Computed values

Task: estimate the HSE06 on r2SCAN geometries result for an O atom (bonded to 1 In, 1 Ga and 1 Zn; 2.92 Å from the defect) at interstitial H (charge +1; as a hydroxyl; nearest metals In at 2.6 Å, In at 2.7 Å, Ga at 3.0 Å, Ga at 3.1 Å and Zn at 3.1 Å) in InGaZnO4 in a low-density amorphous state at 5.24 g/cm³ (remark: such values missed their lab check; a learned potential made the glass).
Answer: ¹⁷O quadrupole coupling C_Q (eQV_zz/h) 6.53 MHz